We ran GGA-PBE on LiCuCl<sub>2</sub> in R-3m (at p = 9 GPa) and found that its hole mass (harmonic mean over directions) is 1.433 m_e.
When MoSiC2 in P-4m2 is calculated with DFT-LDA, the bulk modulus is 223 GPa.
We ran GGA-PBEsol on Cu<sub>3</sub>Hg<sub>3</sub>P<sub>4</sub> in P-43m and found that its density of states within about 0.2 eV of the Fermi level is 0.628 states/eV per atom.
When Al<sub>2</sub>PSb in R3m ((0001) in-plane biaxial strain of -1%) is calculated with PET-OMat-S (machine-learned potential), the energy relative to the unstrained cell is 1.881 meV/atom and the mean in-plane stress, positive in tension is -1.207 GPa.